Computed values

Within optB88-vdW, La$_3$YBi$_4$ intermetallic in Cmmm, No. 65 is found to have a theoretical band gap of 0.00 eV. Within DD-RSH-CAM, Na2LiAg3C6 in R32 (+2.25% uniaxial strain along [11-20], other dimensions held) is found to have a theoretical band gap of 4.47 eV. Within MN15-L, ordered Sn$_{0.5}$Ge$_{0.5}$S$_{0.25}$Te$_{0.75}$ in Pm, No. 6 is found to have a theoretical band gap of 0.50 eV. Within r²SCAN, In3GaP3Sb in R3m (+1.5% uniaxial strain along [1-100]) is found to have a theoretical band gap of 0.33 eV. Ga$_3$In$_3$As$_2$Sb$_4$ in P3m1, No. 156 was studied in HSE06, where its theoretical band gap equals 0.00 eV. LaZrCo$_2$ intermetallic in P4/mmm, No. 123 was studied in r²SCAN, where its theoretical band gap equals 0.00 eV. Within HISS, Sn$_2$TiS$_3$Se$_3$ in R3, No. 146 is found to have a theoretical band gap of 1.04 eV. Within HSE06, Sr4BiTeSBr in I-4m2 is found to have a theoretical band gap of 1.65 eV.